Task: estimate the DFT-PBEsol result for a random distribution of niobium vacancies in Nb1 Si2 in P6222 (3.2 per 100 lattice sites, or 10% of the Nb sites).
Answer: shortest distance from Nb to the nearest Nb 3.17 Å, shortest distance from Nb to the nearest Si 2.56 Å and shortest distance from Si to the nearest Si 2.45 Å

Task: estimate the PW6B95-D3(BJ)//ωB97X-D3(BJ) result for the gas-phase reaction WF6 + Si(OOH)(OSiH3)3 → W(OOSi(OSiH3)3)F5 + HF (second reactant: a molecular model of a hydroperoxide; surface modeled: silica) (remark: not checked against measurements).
Answer: reaction enthalpy at 298 K 18.0 kJ/mol

Task: estimate the B2GP-PLYP-D3(BJ)//ωB97X-D3(BJ) result for gaseous TiCpBr2 (name: dibromo(cyclopentadienyl)titanium) (remark: not checked against measurements).
Answer: vertical ionization energy 7.39 eV, adiabatic ionization energy 7.33 eV, vertical electron affinity 1.17 eV, adiabatic electron affinity 1.50 eV and anion vertical detachment energy 1.75 eV

Q: What does rev-vdW-DF2 give for SiClI2_ads → SiClI_ads + I_ads on silicon-terminated tetragonal WSi2(112)?
A: The Si-I distance in the transition state (breaking bond) is 3.06 Å, the magnitude of the transition state's imaginary frequency (rigid slab) is 29 cm-1, the net Bader charge on the adsorbate in the transition state is -0.46 e and the zero-point correction to the forward barrier is -0.02 eV.

Task: estimate the HSE06 on r2SCAN geometries result for a Zn atom (bonded to 4 O at 1.97 to 2.00 Å) in amorphous In-Ga-Zn oxide (In:Ga:Zn = 2:1:2) (defect-free, quenched sample 1) (remark: such values missed their lab check; a learned potential made the glass).
Answer: quadrupole coupling C_Q of ⁶⁷Zn 16.3 MHz

Task: estimate the DFT-r2SCAN result for HfO2 in the monoclinic P21/c phase with cation-site fractions of 3.12% La and 3.12% Gd and a compensating O-site vacancy fraction of 1.56% (stress-free, one quasi-random Hf30LaGdO63 cell) (remark: not checked against measurements).
Answer: shortest edge of the pseudocubic cell 5.138 Å, middle edge of the pseudocubic cell 5.213 Å and longest edge of the pseudocubic cell 5.316 Å

Q: What does CCSD(T)//ωB97X-D3(BJ) give for F-atom loss on electron ionization of gaseous RhF(NH2) (products: Rh(NH2)⁺ + F + 2 e⁻) (remark: not checked against measurements; a ground state's spin is unsure)?
A: The thermochemical threshold energy at 0 K is 11.79 eV.

Task: estimate the PBEsol on HSE06 geometries result for an O vacancy (charge +2; 3.9 Å into the amorphous Al2O3 from the interface at the N face (000-1) of Al0.25Ga0.75N; nearest its centre are O at 1.1 Å, Al at 1.9 Å and O at 2.0 Å) in a stack of Al2O3 on (0001)-oriented Al0.25Ga0.75N (remark: atoms' shifts narrowly missed their lab check; one small model of the interface; the glass has partly ordered; includes a wider rearrangement of the stack; atoms move off their sites).
Answer: initial-state Al 2p binding-energy shift caused by the defect (one atom 3.1 Å from the defect's centre) 0.13 eV, initial-state O 1s binding-energy shift caused by the defect (one atom 3.2 Å from the defect's centre, the lower in value of 2 sorts there) 0.34 eV, initial-state O 1s binding-energy shift caused by the defect (one atom 3.2 Å from the defect's centre, the higher in value of 2 sorts there) 2.14 eV, initial-state O 1s binding-energy shift caused by the defect (one atom 3.4 Å from the defect's centre) 0.83 eV and initial-state O 1s binding-energy shift caused by the defect (one atom 3.5 Å from the defect's centre) 0.49 eV

Q: What does DFT-HSE06 give for ReCoB in Pnma (r2SCAN structure, axes b < a < c)?
A: The ballistic conductance per area (across the (111) plane) is 0.570 ×10¹⁵ S/m².

Q: What does harmonic transition-state theory on r2SCAN+rVV10//rev-vdW-DF2 give for the reaction CH2CCHC* + O* → CHCCHC* + OH* on the Ir(111) surface (remark: the same calculation in rev-vdW-DF2 missed its lab check on barriers; a much lower path may exist)?
A: The log10 of the forward rate constant in s⁻¹ (200 °C, per site at unit coverages) is -3.5, the log10 of the forward rate constant in s⁻¹ (300 °C, per site at unit coverages) is -0.5, the log10 of the forward rate constant in s⁻¹ (400 °C, per site at unit coverages) is 1.6 and the log10 of the backward rate constant in s⁻¹ (300 °C, per site at unit coverages) is 2.4.

Q: What does r2SCAN+rVV10 give for the reaction Mg* + 2 Cl* + 2 CO(g) → Mg vacancy + MgCl2(CO)2(g) at a top Mg atom (originally bonded to 5 Cl) on MgCl2(10-14) (1.56 nm² cell) (remark: not checked against measurements)?
A: The overall reaction energy per atom removed is 2.44 eV.

Task: estimate the harmonic transition-state theory on optB88-vdW//rev-vdW-DF2 result for the dissociation AlH(Me-amd)* → AlH* + Me-amd* on the Al/Ni-terminated NiAl(110) surface (Me-amd: N,N'-dimethylacetamidinate) (remark: the same calculation in rev-vdW-DF2 missed its lab check on barriers; the saddle has no imaginary mode on a rigid slab).
Answer: log10 of the forward rate constant in s⁻¹ (200 °C) -4.6, log10 of the forward rate constant in s⁻¹ (300 °C) -2.1, log10 of the forward rate constant in s⁻¹ (400 °C) -0.4 and log10 of the backward rate constant in s⁻¹ (300 °C, per site at unit coverages) 4.3

Task: estimate the DFT-r2SCAN result for Pd in Fm-3m (in shear on (111) along [1-10], other stresses relaxed) (remark: a lower, probably false magnetic state was set aside).
Answer: stiffness of the softest long-wavelength acoustic wave (at 15.8% shear strain) 7.0 GPa

Q: What does r2SCAN with half a core hole give for an O atom (neighbours Zn at 1.94 Å (which has 4 O), In at 2.05 Å (6 O), Zn at 2.07 Å (6 O), Zn at 2.14 Å (5 O)) in amorphous In-Ga-Zn oxide (In:Ga:Zn = 1:3:2) (defect-free, quenched sample 2, 1 eV broadening, energy scale calibrated to ZnO's measured peak) (remark: not checked against measurements; a learned potential made the glass)?
A: The peak cross-section of the O K-edge absorption (1st of 3 peaks) is 1.18 Mb, the peak cross-section of the O K-edge absorption (2nd of 3 peaks) is 0.93 Mb and the peak cross-section of the O K-edge absorption (3rd of 3 peaks) is 0.40 Mb.

Task: estimate the DFT-r2SCAN result for Al on Cu's site at the coherent twin boundary on (111) in Cu in Fm-3m.
Answer: Bader charge of Al (on the site nearest the fault plane) 1.74 e, distance from Al to its nearest atom (on the site nearest the fault plane) 2.541 Å, Bader charge of Al (far from the fault) 1.76 e, distance from Al to its nearest atom (far from the fault) 2.541 Å and relaxation volume (far from the fault) 2.6 Å³

Task: estimate the DFT-r2SCAN result for Ir_i in amorphous W39Si23N38 (relaxed from the largest voids, mean over sites) (remark: a learned potential made the glass).
Answer: Bader charge of Ir (at the easiest hop's saddle) -0.91 e, Bader volume of Ir (at the easiest hop's saddle) 20.7 Å³, magnetic moment of Ir (at the easiest hop's saddle) 0.1 μB and distance from Ir to its nearest atom (at the easiest hop's saddle) 2.16 Å

Task: estimate the DD-PBE0 on HSE06 geometries result for a defect pair of a C dopant on a N site and H in an interstitial position in N2 O1 Si2 in Cmc21 (charge -1, spin 1/2, about C1 symmetry, nucleus: Si with 1 O at 1.63 Å, 2 N at 1.73 to 1.75 Å and 1 C at 1.77 Å, 2.65 Å from the atom with the most spin) (remark: this charge is never the stable one; the isotropic part lacks core polarization).
Answer: isotropic ²⁹Si hyperfine coupling a 11.0 MHz and axial ²⁹Si hyperfine coupling b (A∥ = a + 2b) -2.59 MHz

Task: estimate the binary-encounter-Bethe (BEB) theory on Hartree-Fock orbitals with an ωB97M-V threshold result for gaseous AlMe(acac) (name: (acetylacetonato)(methyl)aluminium) (remark: not checked against measurements).
Answer: electron-impact ionization rate coefficient (Maxwellian electrons, kT = 2 eV) 1.7e-15 m³/s, electron-impact ionization rate coefficient (Maxwellian electrons, kT = 3 eV) 7.5e-15 m³/s, electron-impact ionization rate coefficient (Maxwellian electrons, kT = 5 eV) 3.3e-14 m³/s and electron-impact ionization rate coefficient (Maxwellian electrons, kT = 10 eV) 1.4e-13 m³/s

Q: What does rev-vdW-DF2 give for MoH2(cyclo[CCHCHCHCH])Cp adsorbed on Si-terminated Mo5Si3(110)?
A: The longest C-C bond length within the adsorbate is 1.47 Å and the longest Mo-H bond length within the adsorbate is 1.86 Å.

Task: estimate the DD-PBE0 on HSE06 geometries result for a vacancy of Mg next to a vacancy of O in MgO in Fm-3m (charge -1, spin 1/2, about C4v symmetry, nucleus: O with 6 Mg at 2.09 to 2.11 Å, 4.67 Å from the atom with the most spin, mean of 4 alike).
Answer: isotropic ¹⁷O hyperfine coupling a -1.34 MHz, axial ¹⁷O hyperfine coupling b (A∥ = a + 2b) -0.15 MHz, quadrupole coupling eQVzz/h of ¹⁷O -0.04 MHz and net spin on the atom (in its Voronoi cell) 0.001 electrons

Task: estimate the DFT-HSE06 result for a defect pair of a Mg dopant on a Ga site and H in an interstitial position in β-Ga2O3 (charge +1, spin 1/2, on the Ga site with 6 O at a mean 2.00 Å, about C1 symmetry, nucleus: O with 3 Ga at 1.84 to 1.97 Å, 3.04 Å from the atom with the most spin).
Answer: isotropic ¹⁷O hyperfine coupling a -3.97 MHz, axial ¹⁷O hyperfine coupling b (A∥ = a + 2b) -4.07 MHz, quadrupole coupling eQVzz/h of ¹⁷O 4.69 MHz, field-gradient asymmetry η 0.44, net spin on the atom (in its Voronoi cell) 0.021 electrons and net s spin on the atom (in its PAW sphere) 0.001 electrons

Q: What does ωB97M-V//ωB97X-D3(BJ) give for the gas-phase dissociation ZnEt(NEtMe)⁺ → ZnEt + NEtMe⁺ (rearranged) (remark: not checked against measurements)?
A: The dissociation energy at 0 K is 0.94 eV.

Q: What does optB88-vdW//rev-vdW-DF2 give for SiH2Cl2* on Si-terminated C54-TiSi2(111) (remark: the same calculation in rev-vdW-DF2 missed its lab check on binding energies; some starts fell apart, so it may be short-lived)?
A: The harmonic free energy of adsorption at 10 Pa (200 °C) is 0.76 eV, the harmonic free energy of adsorption at 10 Pa (300 °C) is 1.00 eV and the harmonic free energy of adsorption at 10 Pa (400 °C) is 1.24 eV.

Task: estimate the PBEsol on r2SCAN+rVV10 geometries result for a (111) SrTiO3/SrHfO3 perovskite SL (1 and 1 cation planes in turn, stress-free, space group P21/c, pseudocubic axes a ≤ b ≤ c) (remark: this method missed its lab check).
Answer: optical permittivity along a 5.22, optical permittivity along b 5.25 and optical permittivity along c 5.25